monoclinic K2Ag2MgBr6 in #12 / r2SCAN+rVV10 / formation energy relative to the convex hull 80 meV atom⁻¹ / E_coh per atom 2.99 eV/atom / ρ 4.02 g/cc
K3NiH5 in P4/mbm / r²SCAN / non-SOC r2SCAN band gap 2.38 eV
triclinic C20H26MnN4O12S2 in #2 / r2SCAN+rVV10 / separation of the two highest valence bands in the VBM spin channel 0.16 eV / energy spacing ΔE between the α- and β-spin valence-band tops 1.96 eV
rhombohedral CaTa4Se8 in #166 / r²SCAN / C_abs/V of a small sphere in water (400–700 nm) 24 μm²/μm³ / C_abs/V of a small sphere in water (700–1350 nm) 6.6 μm²/μm³
Th2Co in C2/m / r²SCAN / Th 6d orbital occupancy per atom 2.9 / occupied Th 6d band centre relative to EF -1.92 eV / Th 5f orbital occupancy per atom 0.5 / occupied Th 5f band centre relative to EF -1.28 eV / Co 3d orbital occupancy per atom 7.9 / occupied Co 3d band centre relative to EF -1.86 eV
monoclinic RaGdCl5 in #15 / r2SCAN+rVV10 / site-resolved magnetic moment (Gd) 6.96 Bohr magnetons
monoclinic LiY5Mo2O12 in #8 / r2SCAN+U / Y 4d orbital occupancy per atom 1.2 / occupied Y 4d band center relative to the valence band maximum -3.74 eV / Mo 4d orbital occupancy per atom 3.8 / occupied Mo 4d band center relative to the valence band maximum -3.93 eV / O 2p orbital occupancy per atom 5.0 / occupied O 2p band center relative to the valence band maximum -3.40 eV
rhombohedral KCeBe2H8 in #166 / r²SCAN / K 3p orbital occupancy per atom 6.0 / occupied K 3p band center relative to the valence band maximum -13.95 eV / Ce 5d orbital occupancy per atom 1.6 / occupied Ce 5d band center relative to the valence band maximum -4.14 eV / Ce 4f orbital occupancy per atom 1.2 / occupied Ce 4f band center relative to the valence band maximum -0.35 eV